DFT results

Ca2NbVO6 in P21/c by r²SCAN+U => net magnetic moment 0.00 μB per atom
Sr2MnSi2O7 melilite by r²SCAN+U => net magnetic moment 0.00 μB per atom
monoclinic Ba2Ni(PO4)2 in P21/c by r²SCAN+U => net magnetic moment 0.00 μB per atom
cubic CrN by DFT-r2SCAN => net magnetic moment 0.00 μB per atom
scheelite-type LiYbF4 by DFT-r2SCAN => net magnetic moment 0.17 μB per atom
Zr11VO24 in P1 by r²SCAN+U => net magnetic moment 0.03 μB per atom
Gd2V2O7 in P-1 by r²SCAN+U => net magnetic moment 0.82 μB per atom
monoclinic KFeCr2O8 in C2/m by r²SCAN+U => net magnetic moment 0.00 μB per atom